Computed values

r2SCAN meta-GGA predicts that hexagonal NaCl (space group P6_3/mmc) (started as wurtzite) (remark: doubtful: it includes the strain energy of another functional's geometry) has an energy relative to the rocksalt structure of 58.92 meV/atom. PW91 predicts that rock-salt AgBr (started as P21/m) (remark: doubtful: it includes the strain energy of another functional's geometry) has an energy relative to the rocksalt structure of -0.05 meV/atom. DFT-LDA gives AlN (remark: doubtful: it includes the strain energy of another functional's geometry) an energy relative to the rocksalt structure of -97.45 meV/atom. DFT-LDA predicts that wurtzite LiF has an energy relative to the rocksalt structure of 56.09 meV/atom. PW91 gives hexagonal GeSb (space group P6_3/mmc) (remark: doubtful: it includes the strain energy of another functional's geometry) an energy relative to the rocksalt structure of 31.72 meV/atom. GFN1-xTB (tight binding) predicts that PbSe (space group F-43m) has an energy relative to the rocksalt structure of 194.7 meV/atom. GFN1-xTB (tight binding) gives PbTe (space group Cmcm) an energy relative to the rocksalt structure of 5.55 meV/atom. DFT (PBE) predicts that hexagonal LuSe (space group P6_3/mmc) (remark: doubtful: it includes the strain energy of another functional's geometry) has an energy relative to the rocksalt structure of 19.65 meV/atom. PBE+D4 predicts that CdTe has an energy relative to the rocksalt structure of -66.82 meV/atom. WC predicts that VC (space group P63/mmc) (started as wurtzite) (remark: doubtful: it includes the strain energy of another functional's geometry) has an energy relative to the rocksalt structure of 143.4 meV/atom. r2SCAN meta-GGA predicts that CsCl-type NaBr (space group Pm-3m) (remark: doubtful: it includes the strain energy of another functional's geometry) has an energy relative to the rocksalt structure of 156.4 meV/atom. PET-OMAD-S (machine-learned potential) gives WC-type NbN (space group P-6m2) an energy relative to the rocksalt structure of -167.6 meV/atom. r2SCAN meta-GGA predicts that ScN (space group P63/mmc) (started as P-3m1) (remark: doubtful: it includes the strain energy of another functional's geometry) has an energy relative to the rocksalt structure of 283.3 meV/atom. revPBE gives LuS (space group P63/mmc) (remark: doubtful: it includes the strain energy of another functional's geometry) an energy relative to the rocksalt structure of 77.46 meV/atom. DFT (PBEsol) gives B3 HfN (remark: doubtful: it includes the strain energy of another functional's geometry) an energy relative to the rocksalt structure of 342.2 meV/atom. r2SCAN meta-GGA gives hexagonal GeTe (space group P6_3mc) (remark: doubtful: it includes the strain energy of another functional's geometry) an energy relative to the rocksalt structure of 121.9 meV/atom.